Hf₂Co₃InSn in R3m was studied in r²SCAN, where its largest atomic moment equals 1.24 μB, its magnetisation equals 0.00 T and its size of the spin polarisation at Fermi level equals 0.00 %.